[harmonic transition-state theory on r²SCAN+rVV10//rev-vdW-DF2] the reaction CH3CH(CH3)NH2* → CH3CH(CH3)NH* + H* on Al-terminated θ-CuAl2(001) (remark: the same calculation in rev-vdW-DF2 missed its lab check on barriers): log10 k_f(200 °C) in s⁻¹ = 5.4, log10 k_f(300 °C) in s⁻¹ = 6.7, log10 k_f(400 °C) in s⁻¹ = 7.7, log10(k_rev/s⁻¹) at 300 °C, per site at unit coverages = 1.3, log10 of the probability of reaction per surface impingement from the gas at 300 °C = -0.2
[harmonic transition-state theory on optB88-vdW//rev-vdW-DF2] reaction MoH(Cp)* → Mo(Cp)* + H* on Mo(111) (remark: the same calculation in rev-vdW-DF2 missed its lab check on barriers): log10 k_f(200 °C) in s⁻¹ = 12.0, log10 k_f(300 °C) in s⁻¹ = 12.2, log10 k_f(400 °C) in s⁻¹ = 12.4, log10(k_rev/s⁻¹) at 300 °C, per site at unit coverages = 10.3
[harmonic transition-state theory on RPBE//rev-vdW-DF2] dissociation of H from adsorbed SiHOC(CH3)(CHC(CH3)(O)), leaving SiOC(CH3)(CHC(CH3)(O))* with H* also adsorbed, at Ru(0001): log10 k_f(200 °C) in s⁻¹ = 10.8, log10 k_f(300 °C) in s⁻¹ = 11.3, log10 k_f(400 °C) in s⁻¹ = 11.6, log10(k_rev/s⁻¹) at 300 °C, per site at unit coverages = 9.6
[harmonic transition-state theory on rev-vdW-DF2] step from cyclo[CCH2CH2CHCHCHCH2CH]* and O* (initial state) to cyclo[CCCH2CH2CHCHCHCH2]* and OH* (final state) on the Rh(211) facet (remark: this method missed its lab check on barriers): log10(k_f/s⁻¹) at 200 °C, per site at unit coverages = 4.4, log10(k_f/s⁻¹) at 300 °C, per site at unit coverages = 5.9, log10(k_f/s⁻¹) at 400 °C, per site at unit coverages = 7.0, log10(k_rev/s⁻¹) at 300 °C, per site at unit coverages = -0.4
[harmonic transition-state theory on r²SCAN+rVV10//rev-vdW-DF2] the reaction SiIOCH(CH3)2* → SiOCH(CH3)2* + I* on Si-terminated C54-TiSi2(111) (remark: the same calculation in rev-vdW-DF2 missed its lab check on barriers; no saddle, as the path falls straight to the products): log10 k_f(200 °C) in s⁻¹ = 7.9, log10 k_f(300 °C) in s⁻¹ = 8.7, log10 k_f(400 °C) in s⁻¹ = 9.3, log10(k_rev/s⁻¹) at 300 °C, per site at unit coverages = 9.1
[harmonic transition-state theory on optB88-vdW//rev-vdW-DF2] dissociation of adsorbed SiBr3N(CH3)2 into SiBr2N(CH3)2* and Br* on Si-terminated t-WSi2(112) (tetragonal) (remark: the same calculation in rev-vdW-DF2 missed its lab check on barriers): log10 k_f(200 °C) in s⁻¹ = 6.8, log10 k_f(300 °C) in s⁻¹ = 7.9, log10 k_f(400 °C) in s⁻¹ = 8.7, log10(k_rev/s⁻¹) at 300 °C, per site at unit coverages = -5.7, log10 of the probability of reaction per surface impingement from the gas at 300 °C = -1.8
[harmonic transition-state theory on optB88-vdW//rev-vdW-DF2] dissociation of adsorbed N2H4 into 2 adsorbed NH2 on Ir(111) at a F precoverage of 13.6 nm⁻², slab cell with a surface area of 1.03 nm² (remark: the same calculation in rev-vdW-DF2 missed its lab check on clean surfaces' barriers; no saddle, and the path may rise further): log10 k_f(200 °C) in s⁻¹ = 6.3, log10 k_f(300 °C) in s⁻¹ = 7.6, log10 k_f(400 °C) in s⁻¹ = 8.6, log10(k_rev/s⁻¹) at 300 °C, per site at unit coverages = 8.9
[harmonic transition-state theory on RPBE//rev-vdW-DF2] the reaction Mo(NH3)Br4* → Mo(NH2)Br4* + H* on Mo/N-terminated β-Mo2N(001): log10 k_f(200 °C) in s⁻¹ = 0.5, log10 k_f(300 °C) in s⁻¹ = 2.5, log10 k_f(400 °C) in s⁻¹ = 4.0, log10(k_rev/s⁻¹) at 300 °C, per site at unit coverages = 0.3
[harmonic transition-state theory on RPBE//rev-vdW-DF2] IrH(PF3)4* fragmentation step giving IrH(PF3)3* + PF3* on an IrAl(110) slab with an Al/Ir mixed termination (remark: a lower path, on which other bonds change too, may exist; the reactant is unbound in this method, so this means little): log10 k_f(200 °C) in s⁻¹ = -6.4, log10 k_f(300 °C) in s⁻¹ = -3.3, log10 k_f(400 °C) in s⁻¹ = -1.0
[harmonic transition-state theory on optB88-vdW//rev-vdW-DF2] elementary step CH3CH* + O* → CH3C* + OH* on Co(0001) (remark: the same calculation in rev-vdW-DF2 missed its lab check on barriers): log10(k_f/s⁻¹) at 200 °C, per site at unit coverages = 2.6, log10(k_f/s⁻¹) at 300 °C, per site at unit coverages = 4.5, log10(k_f/s⁻¹) at 400 °C, per site at unit coverages = 5.9, log10(k_rev/s⁻¹) at 300 °C, per site at unit coverages = 1.5
[harmonic transition-state theory on optB88-vdW//rev-vdW-DF2] the reaction SiI2CH3* → CH3* + SiI2* on Cu(111) (remark: the same calculation in rev-vdW-DF2 missed its lab check on barriers; the barrier may be too low, as DFT didn't follow the whole path): log10 k_f(200 °C) in s⁻¹ = -2.2, log10 k_f(300 °C) in s⁻¹ = 0.4, log10 k_f(400 °C) in s⁻¹ = 2.2, log10(k_rev/s⁻¹) at 300 °C, per site at unit coverages = 2.6
[harmonic transition-state theory on r²SCAN+rVV10//rev-vdW-DF2] dissociation of adsorbed AlH into adsorbed Al and adsorbed H on Al/Sc-terminated Al3Sc(111) (remark: the same calculation in rev-vdW-DF2 missed its lab check on barriers): log10 k_f(200 °C) in s⁻¹ = 8.9, log10 k_f(300 °C) in s⁻¹ = 9.6, log10 k_f(400 °C) in s⁻¹ = 10.1, log10(k_rev/s⁻¹) at 300 °C, per site at unit coverages = 7.4
[harmonic transition-state theory on r²SCAN+rVV10//rev-vdW-DF2] reaction Ta(N(CH3)2)2(NH3)* → Ta(N(CH3)2)2(NH2)* + H* on N-terminated ε-TaN(10-11) (remark: the same calculation in rev-vdW-DF2 missed its lab check on barriers): log10 k_f(200 °C) in s⁻¹ = 6.9, log10 k_f(300 °C) in s⁻¹ = 7.9, log10 k_f(400 °C) in s⁻¹ = 8.6, log10(k_rev/s⁻¹) at 300 °C, per site at unit coverages = -4.6